tetragonal SnFeNa2Se4 [I-4] by r2SCAN (remark: not the ground state) => net magnetic moment μ 0.0 Bohr magnetons per atom
tetragonal Mn5Hf4Y [P4/mmm] by r2SCAN => net magnetic moment μ 0.8 Bohr magnetons per atom
cubic AlCo2Ge [Fm-3m] by rSCAN => net magnetic moment μ 0.3 Bohr magnetons per atom
cubic CoIrHfSc [F-43m] by HSE06 => net magnetic moment μ 0.3 Bohr magnetons per atom